* monoclinic Ba2SrTeO6 (C2/m), temperature: 300: DFT-r2SCAN c-axis lattice thermal conductivity at room temperature from the Boltzmann transport equation with r2SCAN 1.00 W/mK
* tetragonal Sc3Mg2Pd3 (P4mm): DFT-r2SCAN elastic shear modulus 38 GPa, Young's modulus 99 GPa
* orthorhombic La5Bi4Te (Immm): r2SCAN+rVV10 net spin moment 0.00 Bohr magnetons per atom
* Mg2Cd3TeS4 (Cmc21), temperature: 300, grain: 20: Boltzmann equation in r2SCAN orientation-averaged phonon thermal conductivity at room temperature from r²SCAN Boltzmann transport calculations 3.23 W/mK, smallest eigenvalue of the κ_L tensor at room temperature (r2SCAN-BTE) 2.53 W/mK, highest-to-lowest directional ratio of lattice thermal conductivity κ_l at room temperature obtained by solving the BTE with r2SCAN force constants 1.63, mean phonon Γ/ω at room temperature (r2SCAN BTE) 1.57 %, ratio of coherence conductivity κ_c to total lattice thermal conductivity κ_L at room temperature (BTE with the r2SCAN functional) 4.32 %, isotropically averaged lattice contribution to the thermal conductivity for a crystallite size of 20 nm at room temperature (DFT, r2SCAN) 0.923 W/mK
* tetragonal PrZn2Ga2 (I4/mmm): DFT-r2SCAN transport spin polarisation P_t (negative for minority spin) 0.00 %, lowest intraband plasma frequency over all polarization directions 5.09 eV, maximum plasma frequency over all directions 5.39 eV, resistivity scaling figure of merit ρ_0 × λ 16.6 10⁻¹⁶ Ω m², resistivity times electron mean free path along the axis where the product is smallest 16.2 10⁻¹⁶ Ω m², ρλ along the worst axis 16.9 10⁻¹⁶ Ω m²
* NiSbSe (P213): DFT-r2SCAN mean interband contribution to Im ε between 800 and 2500 nm 30.0, average C_abs/V of a small sphere in water (λ = 700–1350 nm) 5.2 μm² per μm³, average C_abs/V of a small sphere in water (λ = 400–700 nm) 10.4 μm² per μm³
* tetragonal In2GeTe (I-42d): r2SCAN+rVV10 minimum Grüneisen parameter of zone-center modes above 50 cm⁻¹ -0.82, −∂ln ω/∂ln V of the highest-frequency phonon at Γ 1.23, pressure derivative of the highest Raman-active phonon frequency 6.67 cm⁻¹ per GPa, pressure coefficient dν/dP of the highest optical mode at Γ 6.67 cm⁻¹ per GPa, highest zone-centre vibrational wavenumber excluding the longitudinal-optical (LO) shift 247 cm⁻¹, hydrostatic bulk modulus 45 GPa
* AgHg2BS4 (Pmn21): DFT-r2SCAN net spin moment 0.00 Bohr magnetons per atom